crystal & space group & method & result \\
\hline
Ni2RhGe & P4/mmm & DFT (r2SCAN) & reflectance at a wavelength of 450 nm 65 %; reflectance at a wavelength of 550 nm 63 %; reflectance at a wavelength of 633 nm 63 %; reflectance at a wavelength of 650 nm 63 % \\
Ta6NiAl2 & P-62m & DFT (r2SCAN) & mean ε2 over 800–2500 nm (interband only, no Drude term) 33 \\